- α-Al2O3, Be_{Al} defect, charge +1, spin 1, about C1 symmetry, nucleus: Be with 3 O at 1.58 to 1.60 Å, part of the defect, 2.8 Å from the atom with the most spin: HSE06 ⁹Be hyperfine tensor principal value of least absolute size -0.24 MHz, intermediate-magnitude principal ⁹Be hyperfine value 0.38 MHz, largest-magnitude principal ⁹Be hyperfine value 0.63 MHz